{"formula": "monoclinic hafnium oxide", "case": "niobium dopant on a hafnium site next to an oxygen vacancy (Nb(Hf)–V(O)), charge -1, spin 1, on the O site with 4 Hf at a mean 2.20 Å, about C1 symmetry, nucleus: Nb with 6 O at 2.12 to 2.26 Å, part of the defect and with the most spin", "xc": "hybrid DFT (HSE06)", "remark": "transition-metal guests' couplings missed their lab check; much of the isotropic part may be the PAW potential's error; the PAW potential put a test molecule's isotropic part far off; the orbital term is left out, and may be large", "A_iso(⁹³Nb) [MHz]": -182}